First-principles data

clean Mo(110) surface, surface Mo atom (bonded to 10 Mo, and to C of the adsorbate; level with the adsorbate-free surface's top heavy atom) beside intact adsorbed imidazole, coverage 0.89 per nm² / r2SCAN+rVV10 / d_min(Mo–Mo): 2.68 Å / d_max(Mo–Mo): 3.33 Å / Mo(surface)-C(adsorbate) bond distance: 2.22 Å